Calculated properties

r2SCAN meta-GGA gives Au in Fm-3m (tensile loading in the [100] direction, uniaxial stress state) (remark: past the first instability in r2SCAN) a shortest Au–Au bond length at peak stress among bonds present in the unstrained crystal of 2.7 Å and a maximum Au-Au distance at maximum stress among pairs that are neighbors at zero strain of 3.33 Å.